interstitial O near the interface of amorphous HfO2 on amorphous InGaZnO4, 3.9 Å into the amorphous HfO2 from interface 1, bonded to 3 Hf + 1 O at charge +2, bonded to 3 Hf at charge -2 | TASK (remark: one site in one model; not converged with the cell's size; the same calculation in HSE06 missed its lab check) | Hubbard U of the defect level, U_eff, with q = +1 as the middle charge state 0.97 eV | Hubbard U of the defect level, U_eff, with q = 0 as the middle charge state 1.05 eV
Si vacancy close to the SiO2/4H-SiC interface, SiO2 covering both polar faces of the 4H-SiC, 6.4 Å into the 4H-SiC from interface 2, the C face, (000-1), of 4H-SiC against SiO2, at a site bonded to 4 C | TASK (remark: one site in one model; the same calculation in HSE06 missed its lab check) | Hubbard U of the defect level, U_eff, with q = -2 as the middle charge state 0.36 eV | Hubbard U of the defect level, U_eff, with q = -3 as the middle charge state 0.52 eV
•Ga≡As3 defect near the Al2O3/In0.5Ga0.5As(110) interface, 0.8 Å into the In0.5Ga0.5As from interface 2, the lower (110) face of In0.5Ga0.5As against Al2O3 | DFT (r2SCAN) (remark: one site in one model; the same calculation in HSE06 failed its lab check on Si and SiC) | Hubbard U of the defect level, U_eff, with q = 0 as the middle charge state 0.08 eV
O2 interstitial in amorphous Ga-Zn oxide with a cation ratio of Ga:Zn = 1:1, at a site beside a void where it rests at charge 0 as a triplet O2 molecule, with O bonded to no metal, and O bonded to Zn at 2.39 Å | DD-PBE0 (remark: a learned potential made the glass; not checked against measurements, and a related check on crystals missed; one site in one model) | effective correlation energy U 0.69 eV
self-trapped hole center in a-Ga2O3 (peroxide configuration, q = +2), on atoms within a few Å of an O site at the top of the valence band, originally bonded to Ga at 1.76 Å, Ga at 1.83 Å | HSE06 (relaxed in HSE06) (remark: a learned potential made the glass; not checked against measurements, and a related check on crystals missed; one site in one model) | effective correlation energy U -0.91 eV
an interstitial O2 molecule in amorphous InGaZnO4 (cooled at 270 K/ps), at a site beside a void where it rests at charge 0 as a triplet O2 molecule, with O bonded to no metal, and O bonded to no metal | DD-PBE0 (remark: a learned potential made the glass; not checked against measurements, and a related check on crystals missed; one site in one model) | effective correlation energy U 0.04 eV
interstitial O in amorphous Ga-Zn-O with an Ga/Zn atomic ratio of 5/1, at a site where it rests at charge 0 as a peroxide ion, with O bonded to Ga at 1.90 Å, Ga at 2.23 Å, Zn at 2.36 Å, and O bonded to Ga at 1.96 Å, Ga at 2.08 Å | HSE06 (relaxed in HSE06) (remark: a learned potential made the glass; not checked against measurements, and a related check on crystals missed; one site in one model) | effective correlation energy U -0.72 eV
interstitial H atom in the vicinity of the a-Al2O3/a-InGa3Zn2O8 interface, 2.6 Å into the amorphous Al2O3 from interface 1, bonded to 1 O at charge +1, bonded to 1 Al at charge -1 | HISS (remark: one site in one model; the same calculation in HSE06 missed its lab check) | Hubbard U of the defect level, U_eff, with q = 0 as the middle charge state -3.54 eV
an N vacancy near the interface of Si3N4 on the polar faces of GaN, 4.0 Å into the amorphous Si3N4 from interface 2, the N face, (000-1), of GaN against Si3N4, at a site bonded to 3 Si | TASK (remark: one site in one model; the same calculation in HSE06 missed its lab check) | Hubbard U of the defect level, U_eff, with q = +1 as the middle charge state 2.65 eV
a-InGaZnO (In:Ga:Zn = 2:1:1) with one O atom replaced by N, at an O site originally bonded to Ga at 1.83 Å, Ga at 1.84 Å, Zn at 2.03 Å | DD-PBE0 (remark: a learned potential made the glass; not checked against measurements, and a related check on crystals missed; a single hole may be bound too weakly; one site in one model) | effective correlation energy U -0.21 eV
an interstitial O2 molecule in amorphous In-Ga-Zn oxide (In:Ga:Zn = 4:1:1), at a site beside a void where it rests at charge 0 as a triplet O2 molecule, with O bonded to no metal, and O bonded to no metal | hybrid DFT (HSE06) (remark: a learned potential made the glass; not checked against measurements, and a related check on crystals missed; one site in one model) | effective correlation energy U -0.03 eV
N-doped amorphous In-Zn-O (one N_O, In:Zn = 1:3), at an O site originally bonded to Zn at 1.99 Å, Zn at 2.02 Å, In at 2.13 Å, In at 2.30 Å | HISS (remark: a learned potential made the glass; not checked against measurements, and a related check on crystals missed; a single hole may be bound too weakly; one site in one model) | effective correlation energy U 0.12 eV
interstitial O near the Si4O5N2/Si(001) interface, 5.0 Å into the amorphous Si4O5N2 from interface 2, bonded to 1 N + 1 Si at charge 0, bonded to 2 Si at charge -2 | hybrid DFT (HSE06) (remark: one site in one model; not converged with the cell's size; its depth differs with its charge; this method missed its lab check) | Hubbard U of the defect level, U_eff, with q = -1 as the middle charge state -0.30 eV
+2 charged peroxide defect (self-trapped holes) in amorphous indium gallium zinc oxide (In:Ga:Zn = 4:2:3), on atoms within a few Å of an O site at the top of the valence band, originally bonded to In at 2.10 Å, In at 2.11 Å, In at 2.17 Å, Zn at 2.34 Å | HSE06 (relaxed in HSE06) (remark: a learned potential made the glass; not checked against measurements, and a related check on crystals missed; one site in one model) | effective correlation energy U -0.45 eV
substitutional nitrogen impurity (N_O) in amorphous In2O3, at an O site originally bonded to In at 2.12 Å, In at 2.15 Å, In at 2.17 Å, In at 2.47 Å | HISS (remark: a learned potential made the glass; not checked against measurements, and a related check on crystals missed; a single hole may be bound too weakly; one site in one model; includes a lasting rearrangement of the glass) | effective correlation energy U -0.30 eV
interstitial H near the interface of amorphous SiO2 on amorphous InGaZnO4 (model 2), 4.0 Å into the amorphous SiO2 from interface 2, bonded to 1 O at charge +1, bonded to 1 Si at charge -1 | hybrid DFT (HSE06) (remark: one site in one model; its depth differs with its charge; this method missed its lab check) | Hubbard U of the defect level, U_eff, with q = 0 as the middle charge state -3.09 eV
an O vacancy near the interface of Al2O3 on GaN(0001), 1.1 Å into the amorphous Al2O3 from interface 2, the N face, (000-1), of GaN against Al2O3, at a site bonded to 3 Al | TASK (remark: one site in one model; the defect moves or rebonds away from this site; the same calculation in HSE06 missed its lab check) | Hubbard U of the defect level, U_eff, with q = 0 as the middle charge state 2.76 eV
a-InGaZnO (In:Ga:Zn = 1:2:1) with one O atom replaced by N, at an O site originally bonded to Ga at 1.85 Å, Ga at 1.86 Å, In at 2.22 Å | HSE06 (relaxed in HSE06) (remark: a learned potential made the glass; not checked against measurements, and a related check on crystals missed; one site in one model; includes a lasting rearrangement of the glass) | effective correlation energy U 0.17 eV
a-InGaZnO (In:Ga:Zn = 2:3:1) with one O atom replaced by N, at an O site originally bonded to Ga at 1.86 Å, Ga at 2.06 Å, In at 2.20 Å, In at 2.23 Å | DD-PBE0 (remark: a learned potential made the glass; not checked against measurements, and a related check on crystals missed; a single hole may be bound too weakly; one site in one model) | effective correlation energy U -0.53 eV
interstitial O atom in the vicinity of the a-HfO2/a-InGaZn4O7 interface, 3.3 Å into the amorphous InGaZn4O7 from interface 1, bonded to 1 O + 2 Zn at charge 0, bonded to 1 Hf + 3 Zn at charge -2 | HISS (remark: one site in one model; includes a wider rearrangement of the stack; the defect moves or rebonds away from this site; not converged with the cell's size; its depth differs with its charge; the same calculation in HSE06 missed its lab check) | Hubbard U of the defect level, U_eff, with q = -1 as the middle charge state -0.65 eV
N vacancy near the Si3N4/polar-Al0.25Ga0.75N interfaces, 5.3 Å into the amorphous Si3N4 from interface 2, the N face, (000-1), of Al0.25Ga0.75N against Si3N4, at a site bonded to 3 Si | HISS (remark: one site in one model; includes a wider rearrangement of the stack; a lower state of another sort isn't counted; the same calculation in HSE06 missed its lab check) | Hubbard U of the defect level, U_eff, with q = +1 as the middle charge state 3.10 eV | Hubbard U of the defect level, U_eff, with q = 0 as the middle charge state -2.00 eV
a-InGaZnO (In:Ga:Zn = 3:1:1) with one O atom replaced by N, at an O site originally bonded to In at 2.09 Å, In at 2.12 Å, In at 2.15 Å | HISS (remark: a learned potential made the glass; not checked against measurements, and a related check on crystals missed; a single hole may be bound too weakly; one site in one model) | effective correlation energy U 1.13 eV
O2 interstitial in amorphous In-Zn oxide with a cation ratio of In:Zn = 1:2, at a site beside a void where it rests at charge 0 as a triplet O2 molecule, with O bonded to no metal, and O bonded to Zn at 2.34 Å, Zn at 2.44 Å | hybrid DFT (HSE06) (remark: a learned potential made the glass; not checked against measurements, and a related check on crystals missed; one site in one model; includes a lasting rearrangement of the glass) | effective correlation energy U 0.43 eV
Si dangling bond (backed by two Si and one O) near the interface of SiO2 on Si(001) under 1.5% biaxial compression, 0.8 Å into the Si from interface 2 | hybrid DFT (HSE06) (remark: one site in one model; this method failed its lab check) | Hubbard U of the defect level, U_eff, with q = 0 as the middle charge state 0.69 eV
H_i near the SiO2/Si-strained Si0.5Ge0.5(001) interface, 1.8 Å into the amorphous SiO2 from interface 1, bonded to 1 Si at charge +1, bonded to 1 Si at charge -1 | DFT (r2SCAN) (remark: one site in one model; the same calculation in HSE06 missed its lab check) | Hubbard U of the defect level, U_eff, with q = 0 as the middle charge state 0.50 eV
a Si vacancy near the interface of pseudomorphic Si0.75Ge0.25 on Si(001), 7.6 Å into the Si0.75Ge0.25 from interface 1, at a site bonded to 1 Ge + 3 Si | HISS (remark: one site in one model; the same calculation in HSE06 missed its lab check) | Hubbard U of the defect level, U_eff, with q = +1 as the middle charge state 0.25 eV | Hubbard U of the defect level, U_eff, with q = 0 as the middle charge state 0.61 eV | Hubbard U of the defect level, U_eff, with q = -1 as the middle charge state 0.32 eV
O2 interstitial in amorphous In-Ga oxide with a cation ratio of In:Ga = 1:1, at a site beside a void where it rests at charge 0 as a triplet O2 molecule, with O bonded to no metal, and O bonded to no metal | HSE06 (relaxed in HSE06) (remark: a learned potential made the glass; not checked against measurements, and a related check on crystals missed; one site in one model) | effective correlation energy U -0.12 eV
interstitial O in amorphous Ga-Zn-O with an Ga/Zn atomic ratio of 2/1, at a site where it rests at charge 0 as a peroxide ion, with O bonded to Ga at 1.89 Å, Ga at 2.00 Å, Zn at 2.45 Å, and O bonded to Zn at 1.97 Å, Ga at 2.07 Å | hybrid DFT (HSE06) (remark: a learned potential made the glass; not checked against measurements, and a related check on crystals missed; a single hole may be bound too weakly; one site in one model) | effective correlation energy U -0.97 eV
N on O's site in amorphous In-Ga-Zn oxide (In:Ga:Zn = 1:1:2), at an O site originally bonded to Zn at 1.96 Å, Zn at 1.97 Å, Zn at 2.12 Å, In at 2.17 Å | DD-PBE0 (remark: a learned potential made the glass; not checked against measurements, and a related check on crystals missed; a single hole may be bound too weakly; one site in one model) | effective correlation energy U 0.98 eV
O2 molecule at an interstitial site in amorphous InGaZnO with an In:Ga:Zn ratio of 3:2:1, at a site beside a void where it rests at charge 0 as a triplet O2 molecule, with O bonded to no metal, and O bonded to In at 2.58 Å | DFT (r2SCAN) (remark: a learned potential made the glass; not checked against measurements, and a related check on crystals missed; one site in one model) | effective correlation energy U 0.37 eV
interstitial O in amorphous In-Zn-O with an In/Zn atomic ratio of 1/5, at a site where it rests at charge 0 as a peroxide ion, with O bonded to In at 2.19 Å, Zn at 2.32 Å, and O bonded to Zn at 1.99 Å, Zn at 2.02 Å, In at 2.34 Å | HISS (remark: a learned potential made the glass; not checked against measurements, and a related check on crystals missed; a single hole may be bound too weakly; one site in one model; includes a lasting rearrangement of the glass) | effective correlation energy U -0.05 eV
peroxide defect (q = +2) formed by hole self-trapping in amorphous In-Zn oxide with In:Zn = 2:1, on atoms within a few Å of an O site at the top of the valence band, originally bonded to Zn at 1.90 Å, Zn at 2.06 Å, In at 2.19 Å, In at 2.34 Å | hybrid DFT (HSE06) (remark: a learned potential made the glass; not checked against measurements, and a related check on crystals missed; a single hole may be bound too weakly; one site in one model) | effective correlation energy U -1.04 eV